Computed values

1. gaseous TiH⁺, cation of: titanium monohydride: ωB97M-V//ωB97X-D3(BJ) spin degeneracy of the electronic ground state 3
2. gaseous IrI(CO)3, name: tricarbonyliodoiridium: ωB97X-D3(BJ) net atomic charge of iridium in the Hirshfeld scheme -0.01 e, net atomic charge of iodine in the Hirshfeld scheme -0.20 e, least positive Hirshfeld partial charge among the CO ligands 0.01 e, most positive Hirshfeld fragment charge of any coordinated CO 0.10 e
3. gas-phase dissociative electron attachment e⁻ + IrCp(CO)(PF3) → IrCp(PF3)⁻ + CO: r²SCAN-D4//ωB97X-D3(BJ) (remark: not checked against measurements) thermochemical threshold Eth(0 K) 1.48 eV
4. the reaction Al(CH2CHCH2)I* → AlI* + CH2CHCH2* on Al/Ir-terminated IrAl(110): r²SCAN+rVV10//rev-vdW-DF2 (remark: the same calculation in rev-vdW-DF2 missed its lab check) activation energy from the adsorbed reactant 0.33 eV
5. an adlayer of NO on Mo(321), 1.11 nm² cell: RPBE//rev-vdW-DF2 (remark: lies above a mixture of thinner and denser layers in rev-vdW-DF2) adsorption energy per adsorbate averaged over the adlayer, 6.3 per square nanometre, negative if bound -2.72 eV, adsorption energy per adsorbate averaged over the adlayer, 12.6 per square nanometre, negative if bound -2.25 eV
6. amorphous 1:2:1 indium-gallium-zinc oxide, Ga atom (neighbours O at 1.83, 1.93 and 1.94 Å; nearest metal Ga at 2.95 Å; 1.74 Å from the defect) with the most spin in its sphere at an O vacancy (charge +1; the missing O was bonded to 3 Ga; nearest metals Ga at 1.7 Å, Ga at 1.9 Å, Ga at 2.6 Å, Ga at 3.4 Å and Zn at 3.4 Å): HSE06 on r²SCAN geometries (remark: a learned potential made the glass; this form is never the stable one in HSE06) site-projected s spin magnetisation (PAW sphere) 0.064 electrons, p-electron spin moment of the atom within its PAW sphere 0.080 electrons, d component of the site-projected spin magnetisation (PAW sphere) 0.013 electrons
7. gas-phase reaction CrO2Cl2 → CrO2Cl + Cl: ωB97M(2)//PBE0-D3(BJ) bond dissociation enthalpy (BDE) at 298 K 347.8 kJ/mol
8. sulfur–rhenium neutral-atom pair in isolation, lowest-lying state found, central collision (b = 0), energy in the centre-of-mass frame: scalar-relativistic Hartree-Fock (remark: not checked against measurements; lacks spin-orbit coupling, which matters here) distance of closest approach at 1 eV 1.809 Å, distance of closest approach at 3 eV 1.720 Å, distance of closest approach at 10 eV 1.553 Å, distance of closest approach at 30 eV 1.332 Å, distance of closest approach at 100 eV 1.061 Å